Computed values

HI* → H* + I* on F-precovered Ir(111) (13.6 F/nm²), slab area 1.03 × 10⁻¹⁴ cm² per cell / RPBE//rev-vdW-DF2 (remark: not checked against measurements; an adsorbed state may be short-lived) / energy of reaction with all species adsorbed separately -0.38 eV
the reaction Al(Me-amd)(CH3)* → Al(Me-amd)* + CH3* on Al-terminated NiAl(100), Me-amd: N,N'-dimethylacetamidinate / RPBE//rev-vdW-DF2 (remark: this method puts whole depositions too far uphill) / energy of reaction with all species adsorbed separately 0.14 eV
Rh(CH2CHCH2)3 + H → Rh(CH2CHCH2)2 + CH3CHCH2 reaction with all species adsorbed on Rh(100) / r²SCAN+rVV10//rev-vdW-DF2 (remark: this method puts whole depositions too far uphill; a bond is so stretched that an adsorbate may be little more than its pieces) / energy of reaction with all species adsorbed separately -0.33 eV